First-principles data

1. CLi5N3 (P3m1): r2SCAN mass density 1.70 g cm⁻³, ΔE vs. competing phases 42 meV per atom, crystal binding energy relative to isolated atoms 3.90 eV atom⁻¹
2. Ga2Ge4MoTc2 (I4/mmm), without spin polarization: r2SCAN mass density 9.13 g cm⁻³, crystal binding energy relative to isolated atoms 4.57 eV atom⁻¹, N(EF) 0.061 per eV per atom
3. Ga2GeTc (Pmn2_1): r2SCAN mass density 7.16 g cm⁻³, crystal binding energy relative to isolated atoms 4.19 eV atom⁻¹
4. IO3Tl (R3m): r2SCAN mass density 6.79 g cm⁻³, ΔE vs. competing phases -8 meV per atom, crystal binding energy relative to isolated atoms 2.93 eV atom⁻¹ [measured: density = 6.8 g/cm³ (trigonal)]
5. Fe3NaO7Ti (C2): r2SCAN+U mass density 3.68 g cm⁻³, ΔE vs. competing phases 64 meV per atom
6. BaH2O4 (P-1): r2SCAN mass density 4.14 g cm⁻³, ΔE vs. competing phases 180 meV per atom, crystal binding energy relative to isolated atoms 3.79 eV atom⁻¹ [measured: BaH2O4 (phase not stated): density = 4.19 g/cm³ (monoclinic, X-ray)]
7. CoK2MnS4 (C222): r2SCAN mass density 2.96 g cm⁻³, ΔE vs. competing phases 83 meV per atom, crystal binding energy relative to isolated atoms 3.62 eV atom⁻¹, N(EF) 0.27 per eV per atom
8. Cr3KO8 (C2/m): r2SCAN mass density 3.03 g cm⁻³, ΔE vs. competing phases -37 meV per atom, crystal binding energy relative to isolated atoms 4.90 eV atom⁻¹
9. CsNaRbSb (F-43m): r2SCAN+rVV10 mass density 4.04 g cm⁻³, crystal binding energy relative to isolated atoms 1.92 eV atom⁻¹
10. Be2MnO3 (Pbca): r2SCAN+U+rVV10 mass density 3.87 g cm⁻³
11. CoFO3Sr2 (P-1): r2SCAN mass density 5.22 g cm⁻³, ΔE vs. competing phases 20 meV per atom, crystal binding energy relative to isolated atoms 5.22 eV atom⁻¹
12. Cs2AgFeCl6 (Fm-3m): r2SCAN+U+rVV10 mass density 4.03 g cm⁻³
13. F3SnTl (Cm): r2SCAN+rVV10 mass density 6.77 g cm⁻³, ΔE vs. competing phases 9 meV per atom, crystal binding energy relative to isolated atoms 3.94 eV atom⁻¹
14. CrF6MgRb2 (Cmmm): r2SCAN+U mass density 4.20 g cm⁻³
15. Ni9O10 (C2/m): r2SCAN+U mass density 6.39 g cm⁻³, N(EF) 0.23 per eV per atom
16. O2RbTl (R-3m): r2SCAN mass density 7.95 g cm⁻³, ΔE vs. competing phases -65 meV per atom, crystal binding energy relative to isolated atoms 3.25 eV atom⁻¹
17. ScNi2In (Fm-3m): r2SCAN mass density 7.65 g cm⁻³, ΔE vs. competing phases 0 meV per atom, crystal binding energy relative to isolated atoms 4.39 eV atom⁻¹, N(EF) 0.58 per eV per atom
18. CuNaTe2Zn (P3m1): PBE mass density 5.08 g cm⁻³, crystal binding energy relative to isolated atoms 2.56 eV atom⁻¹
19. Cl4MoW (Cm): r2SCAN+U+rVV10 mass density 4.96 g cm⁻³, ΔE vs. competing phases 281 meV per atom
20. Au3Bi2CsRb2 (R-3m): r2SCAN+rVV10 mass density 8.03 g cm⁻³, ΔE vs. competing phases -14 meV per atom, crystal binding energy relative to isolated atoms 2.81 eV atom⁻¹
21. NaLiCrO4 (Cmcm): PBE mass density 2.65 g cm⁻³, ΔE vs. competing phases 17 meV per atom, crystal binding energy relative to isolated atoms 4.76 eV atom⁻¹
22. O4SSn (C2): PBE mass density 3.71 g cm⁻³, ΔE vs. competing phases -13 meV per atom, crystal binding energy relative to isolated atoms 4.48 eV atom⁻¹ [measured: O4SSn (Pnma): density = 4.15 g/cm³]
23. Zr2CuAl3 (R-3m): r2SCAN mass density 5.35 g cm⁻³, ΔE vs. competing phases -28 meV per atom, crystal binding energy relative to isolated atoms 4.91 eV atom⁻¹, N(EF) 0.52 per eV per atom
24. CdTa2O6 (P-31m): r2SCAN mass density 8.25 g cm⁻³, ΔE vs. competing phases 32 meV per atom, crystal binding energy relative to isolated atoms 6.50 eV atom⁻¹